Calculated properties

With DFT (r2SCAN), we obtain for orthorhombic NaW₃O₈ (sodium tungsten oxide) (space group Pmma) a minimum ħω_p over polarizations of 1.80 eV, a second-highest principal plasma energy divided by the highest of 0.37, an α_sol (flat surface) of 42 %, a visible light transmittance of a film 10 nm thick of 75 %, a negative of the ratio of the real to the imaginary part of the permittivity at 633 nm of 1.54 and a R at 633 nm of 66 %.